{"compound": "surface reaction SiF₃N(CH₃)₂(a) → N(CH₃)₂(a) + SiF₃(a) on ZrSi₂(021) terminated by Si (cell with c < a < b)", "method": "rev-vdW-DF2", "remark": "DFT didn't follow the whole path", "transition-state N–Si bond length for the bond being broken [Å]": 1.84, "rigid-slab imaginary frequency at the first-order saddle point, given as a positive number [cm⁻¹]": 90, "Bader charge on the adsorbate in the transition state (net) [e]": -0.31, "ZPE correction to the forward barrier [eV]": -0.01}